Computed values

Calculations on the (001) face of Ge in P4_32_12, #96 (H-capped slab of thickness 7.2 Å) with DFT (PBEsol) (remark: doubtful: it includes the strain energy of another functional's geometry) yield a surface energy relative to the bulk and H2 molecules of 0.480 J/m².

Calculations on the (11-20) face of GeSi5 in P3m1, #156 (H-capped slab of thickness 5.9 Å) with optB88-vdW (remark: doubtful: it includes the strain energy of another functional's geometry) yield a surface energy relative to the bulk and H2 molecules of 0.191 J/m².

With DFT (PBE), we obtain for the (10-10) face of 2H-SiC (H-capped slab of thickness 8.0 Å) a surface energy relative to the bulk and H2 molecules of -0.059 J/m².

Calculations on the (110) surface of zinc-blende SiGe in F-43m (9.8 Å film, hydrogen-capped) with DFT (PBE) (remark: doubtful: it includes the strain energy of another functional's geometry) yield a surface energy relative to the bulk and H2 molecules of 0.133 J/m².

Calculations on the (11-20) face of ordered Sn0.5Ge0.25Si0.25 in P3m1, #156 (H-capped slab of thickness 4.3 Å) with DFT (PBEsol) (remark: doubtful: it includes the strain energy of another functional's geometry) yield a surface energy relative to the bulk and H2 molecules of 0.216 J/m².

Calculations on the (11-20) face of Sn2SiGe3 in P3m1, #156 (H-capped slab of thickness 8.4 Å) with r2SCAN meta-GGA yield a surface energy relative to the bulk and H2 molecules of 0.273 J/m².

With DFT (PBEsol), we obtain for the (110) face of diamond cubic Si (H-capped slab of thickness 9.7 Å) (remark: doubtful: it includes the strain energy of another functional's geometry) a surface energy relative to the bulk and H2 molecules of 0.185 J/m².

Calculations on the (111) face of alpha-Sn in Fd-3m, #227 (H-capped slab of thickness 7.5 Å) with SevenNet-0 (machine-learned potential) yield a surface energy relative to the bulk and H2 molecules of 0.300 J/m².

With PW91, we obtain for the (11-20) surface of Si2GeSn in P3m1 (6.2 Å film, hydrogen-capped) (remark: doubtful: it includes the strain energy of another functional's geometry) a surface energy relative to the bulk and H2 molecules of 0.089 J/m².

Calculations on the (001) face of tin germanide (SnGe5) in C2/m, #12 (H-capped slab of thickness 10.7 Å) with SevenNet-0 (machine-learned potential) yield a surface energy relative to the bulk and H2 molecules of 0.292 J/m².

Calculations on the (10-10) face of hexagonal diamond (C) (H-capped slab of thickness 8.7 Å) with r2SCAN meta-GGA (remark: doubtful: it includes the strain energy of another functional's geometry) yield a surface energy relative to the bulk and H2 molecules of -0.667 J/m².

Calculations on the (11-20) face of ordered Sn0.25Ge0.75 in R3m, #160 (H-capped slab of thickness 4.2 Å) with DFT-LDA (remark: doubtful: it includes the strain energy of another functional's geometry) yield a surface energy relative to the bulk and H2 molecules of 0.192 J/m².

With r2SCAN+D3(BJ)-ATM, we obtain for the (11-20) face of SnGe4Si in P3m1, #156 (H-capped slab of thickness 8.3 Å) a surface energy relative to the bulk and H2 molecules of 0.317 J/m².

Calculations on the (10-10) surface of SnGe in P-3m1 (7.4 Å film, hydrogen-capped) with r2SCAN meta-GGA yield a surface energy relative to the bulk and H2 molecules of 0.239 J/m².

With AM05, we obtain for the (010) face of SnSi2Ge3 in Imm2, #44 (H-capped slab of thickness 12.1 Å) (remark: doubtful: it includes the strain energy of another functional's geometry) a surface energy relative to the bulk and H2 molecules of 0.175 J/m².

Calculations on the (010) face of ordered Si0.75Ge0.25 in Imm2, #44 (H-capped slab of thickness 19.3 Å) with rSCAN (remark: doubtful: it includes the strain energy of another functional's geometry) yield a surface energy relative to the bulk and H2 molecules of 0.179 J/m².

Calculations on the (100) face of SnGeSi in C2/m, #12 (H-capped slab of thickness 12.4 Å) with PET-OMAD-S (machine-learned potential) yield a surface energy relative to the bulk and H2 molecules of 0.429 J/m².

Calculations on the (100) face of ordered Sn0.25Si0.75 in P2/m, #10 (H-capped slab of thickness 22.8 Å) with DFT (PBEsol) yield a surface energy relative to the bulk and H2 molecules of 0.262 J/m².

With DFT-LDA, we obtain for the (11-20) face of Si3Ge2Sn in P3m1, #156 (H-capped slab of thickness 4.0 Å) (remark: doubtful: it includes the strain energy of another functional's geometry) a surface energy relative to the bulk and H2 molecules of 0.039 J/m².

With DFT (PBEsol), we obtain for the (11-20) surface of Ge2Si in P3m1 (5.9 Å film, hydrogen-capped) a surface energy relative to the bulk and H2 molecules of 0.283 J/m².

With r2SCAN meta-GGA, we obtain for the (100) surface of SnSi2 in Imma (6.1 Å film, hydrogen-capped) a surface energy relative to the bulk and H2 molecules of 0.149 J/m².

Calculations on the (001) face of ordered Ge0.875Si0.125 in C2/m, #12 (H-capped slab of thickness 8.0 Å) with DFT (PBEsol) yield a surface energy relative to the bulk and H2 molecules of 0.307 J/m².

With PW91, we obtain for the (010) face of SnGeSi4 in Imm2, #44 (H-capped slab of thickness 8.1 Å) (remark: doubtful: it includes the strain energy of another functional's geometry) a surface energy relative to the bulk and H2 molecules of 0.071 J/m².

With PBE+D3(BJ), we obtain for the (11-20) face of ordered Sn0.25Si0.25Ge0.5 in R3m, #160 (H-capped slab of thickness 8.2 Å) (remark: doubtful: it includes the strain energy of another functional's geometry) a surface energy relative to the bulk and H2 molecules of 0.364 J/m².

Calculations on the (11-20) face of Ge5Si in P3m1, #156 (H-capped slab of thickness 6.1 Å) with RPBE (remark: doubtful: it includes the strain energy of another functional's geometry) yield a surface energy relative to the bulk and H2 molecules of 0.295 J/m².